Calculated properties

| Compound | Case | Theory | Remark | Trap-limited defect diffusivity at 100 °C as log10(D in cm²/s), E_F at the CBM, trapping in charge state 0 | Trap-limited defect diffusivity at 200 °C as log10(D in cm²/s), E_F at the CBM, trapping in charge state 0 | Trap-limited defect diffusivity at 300 °C as log10(D in cm²/s), E_F at the CBM, trapping in charge state 0 | Trap-limited defect diffusivity at 400 °C as log10(D in cm²/s), E_F at the CBM, trapping in charge state 0 |
|---|---|---|---|---|---|---|---|
| oxygen vacancy, amorphous InGaZnO4, 3 K/ps cooling | average of all samples | HISS + transition-state theory with r2SCAN prefactors | a learned potential made the glass; not checked against measurements | -26.6 | -21.0 | -17.4 | -14.9 |